Simulation summary

We ran r2SCAN+rVV10 on the reaction Si-H* + MoOCl4 → Si-Cl* + MoHOCl3 on α-cristobalite SiO<sub>2</sub>(101) with a surface Si-H density of 4.9 nm⁻² (1.63 nm² cell) and found that its transition-state Bader charge of the reacting Si atom is 3.24 e, its transition-state Bader charge of the reacting H atom is -0.59 e, its transition-state Bader charge of the reacting Mo atom is 2.37 e and its transition-state Bader charge of the reacting Cl atom is -0.65 e.